{"compound": "Ga7P2As3Sb2", "space_group": "Cm", "method": "r2SCAN-L", "onset of strong absorption (10 per μm) [eV]": 1.900, "reflectance at 589 nm [%]": 42.41, "refractive index at 589 nm": 4.500, "extinction coefficient at 589 nm": 1.003, "refractive index at 193 nm": 1.053, "extinction coefficient at 193 nm": 2.530}
{"compound": "monoclinic strontium aluminate", "system": "ε_biax = -1.5% in the (010) plane, all other strains zero", "method": "HSE", "onset of strong absorption (10 per μm) [eV]": 7.457, "reflectance at 589 nm [%]": 5.745, "refractive index at 589 nm": 1.631, "extinction coefficient at 589 nm": 0.000, "refractive index at 193 nm": 1.849, "extinction coefficient at 193 nm": 0.009, "experiment": "unstrained SrAl2O4 (P21): refractive index = 1.649 (at 589 nm, least principal value)"}